Computed values

orthorhombic CdHgZn<sub>2</sub>P<sub>2</sub>Cl<sub>2</sub> (Pmm2, No. 25); HSE03; calculated energy band gap 2.04 eV
trigonal ordered CdS<sub>0.5</sub>Se<sub>0.5</sub> (P3m1, No. 156), neutral Cd-site vacancy (next to 3 S and 1 Se), 36-atom cell; GGA-PBEsol; mean radial displacement of the defect's first coordination shell (positive outward) -0.117 Å; displacement d<sub>max</sub> of the most displaced host atom 0.270 Å
C14 MgZn<sub>2</sub>, substitutional In on the Mg site, 1 in 12; PET-MAD-S 1.6 (machine-learned potential); energy of substitution 0.72 eV
trigonal Pd<sub>2</sub>AgSn<sub>2</sub> (P3m1, No. 156), neutral Sn antisite on the Pd site (next to 3 Ag, 3 Pd and 5 Sn), 30-atom cell; rev-vdW-DF2; electronic DOS in a window of about ±0.4 eV centered on the Fermi energy 0.326 states/eV per atom